DFT results

formula  space group  method  theoretical VBM–CBM gap [eV]
TiGeF6  R3  HSE06 hybrid DFT  5.01